Calculated properties

Within r2SCAN+rVV10 with HSE06 band edges, the BaO-ended BaSnO3 (001)/Zr (0001) interface is found to have a Schottky barrier Φn of -1.34 eV.